First-principles data

formula; space group; system; functional; adsorption energy of C in the RPA [eV]
Ni6IrZn3Ga2; P1; (001) surface, sites: 1; RPA, on RPBE's structures; 2.27